Computed values

## AlInSe3 in Cmc21
r2SCAN+rVV10 results
root-mean-square displacement of In along one axis at 0 K: 0.043 angstrom
root-mean-square displacement of Al along one axis at 0 K: 0.054 angstrom
root-mean-square displacement of Se along one axis at 0 K: 0.045 angstrom

## IrCrSe4 in P21/c, Mössbauer signal from 193Ir nuclei
r2SCAN results
Ir Mössbauer ΔEQ: -0.83 mm/s
electric field gradient Vzz at Ir: -5.15 ×10²¹ V/m²
asymmetry parameter of the electric field gradient at Ir: 0.53

## Ca(HSeO3)2·H2O in P-1
r2SCAN results
electron effective mass including polaronic renormalisation: 5.6 m₀

## Ge2As2Se5 in P-3m1
HSE06 + spin-orbit coupling results
intrinsic Seebeck coefficient at 300 K: -75 uV/K
intrinsic Seebeck coefficient at 600 K: 7 uV/K
intrinsic Seebeck coefficient at 900 K: -7 uV/K

## La5Ir2Pt in Cmcm, 193Ir Mössbauer spectrum
r2SCAN results
Ir Mössbauer ΔEQ: -1.34 mm/s
electric field gradient Vzz at Ir: -8.55 ×10²¹ V/m²
asymmetry parameter of the electric field gradient at Ir: 0.33

## RhCo2Ti3 in P4/mmm
r2SCAN + spin-orbit coupling results
MAE per unit volume: 0.076 MJ/m³
magnetocrystalline anisotropy energy: 0.020 meV per magnetic atom
anisotropy field Ba: 0.55 T
hardness parameter κ: 0.90
theoretical (BH)_max: 24 kJ/m³

## Sr2NiAuP2 in P-6m2
r2SCAN results
Au quadrupolar coupling constant CQ (absolute value): 690 MHz
highest Au NQR frequency: 345 MHz

## Bi4GeTe7 in P-3m1, electrons
HSE06 + spin-orbit coupling results
thermopower at 600 K for a doping level of 1e+18 cm⁻³: 6 uV/K

## Al0.8Zr0.2O1.6 deposited on Ge7Sn
r2SCAN results
remark: a learned potential made the glass; this method failed its lab check
insulator density: 3.479 g/cm3
insulator's high-frequency relative permittivity ε∞: 3.009

## trigonal Sm2O2Se(01-11)/sulvanite-type Cu3VSe4(100) interface
r2SCAN+rVV10 results
work of separation: 0.66 J m⁻²
dipole potential step across the interface: -0.90 eV

## RbLuS2O8 in P2/c, at a temperature of 300 K
r2SCAN results
heat-capacity-weighted anharmonic phonon linewidth as a percentage of frequency: 2.6

## Ti4Bi2O11 in C2/c, Ti_Bi
r2SCAN with HSE06 band edges results
remark: further charges may be stable
donor level (+/0) below Ec: 0.58 eV

## Cr2Pd9In in P4/mmm
r2SCAN + spin-orbit coupling results
MAE per unit volume: -0.23 MJ/m³
magnetocrystalline anisotropy energy: -0.13 meV per magnetic atom

## Tl2Hg2PtBr8 in C2/m
r2SCAN+rVV10 results
electric field gradient Vzz at Hg: -48.2 ×10²¹ V/m²
asymmetry parameter of the electric field gradient at Hg: 0.31
Hg quadrupolar coupling constant CQ (absolute value): 451 MHz
highest Hg NQR frequency: 229 MHz

## Cu2IrNi3 in Fddd
r2SCAN results
electric field gradient Vzz at Ir: 1.95 ×10²¹ V/m²
asymmetry parameter of the electric field gradient at Ir: 0.97
Ir quadrupolar coupling constant CQ (absolute value): 38.4 MHz
highest Ir NQR frequency: 22.0 MHz
asymmetry parameter of the electric field gradient at Cu: 0.05

## MgMnIr2 in P4/mmm
r2SCAN results
asymmetry parameter of the electric field gradient at Ir: 0.55
Ir quadrupolar coupling constant CQ (absolute value): 113 MHz
highest Ir NQR frequency: 59.5 MHz

## Ce2(CN2)NCl in Cmmm, at 600 K
r2SCAN results
percent 4-phonon contribution to τ⁻¹ of heat-carrying phonons: 18
Wigner coherence term as a percentage of total κL: 22

## CuPSe4 in C2/c
r2SCAN+rVV10 and r2SCAN results
polaron effective mass mp* (holes): 1.6 m₀

## Ba3BO3P in P63/mmc, K_Ba, 4f position, fractional coordinates 1/3, 2/3, 0.6, growth conditions that best promote this defect
r2SCAN with HSE06 band edges results
remark: further charges may be stable
formation energy ΔEf with the Fermi level at the center of the bandgap: -0.07 eV

## Ga3Au2PdMg3 in P-62m, Mössbauer signal from 197Au nuclei
r2SCAN results
Au Mössbauer ΔEQ: 2.69 mm/s
electric field gradient Vzz at Au: 25.4 ×10²¹ V/m²
asymmetry parameter of the electric field gradient at Au: 0.00

## delafossite AlAgO2 in R-3m, Si_Al, in equilibrium with the host's decomposition products
r2SCAN with HSE06 band edges results
remark: further charges may be stable
defect formation energy ΔHD,q (q = +1, EF = EV): -0.28 eV

## Cd2GeAs4 in Pnma
HSE06 + spin-orbit coupling results
intrinsic electrical conductivity in the a direction divided by the relaxation time at 300 K: 1.9e-06 ×10¹⁸ per Ω m s

## Ag2GeTe2Se in Cmc21
GW (G0W0 from HSE06) results
theoretical Eg (direct): 0.98 eV

## cubic Laves phase Pt2Pr
r2SCAN results
electric field gradient Vzz at Pt: -22.2 ×10²¹ V/m²
asymmetry parameter of the electric field gradient at Pt: 0.00